formula	symmetry	method	result
Hf₂ZrSe₄Te₂	#12	r2SCAN+D3(BJ)	theoretical density 6.852 g/cm3; mean nearest-neighbour distance 2.711 Å; unit-cell parameter a 14.68 Å; cell length b 3.840 Å; length of lattice vector c 9.147 Å; cell angle beta (conventional cell) 106.6 °
ZrCo₅	#65	PBEsol	theoretical density 9.012 g/cm3; mean nearest-neighbour distance 2.429 Å; unit-cell parameter a 3.602 Å; cell length b 10.95 Å; length of lattice vector c 3.607 Å; shortest interatomic distance involving Co 2.367 Å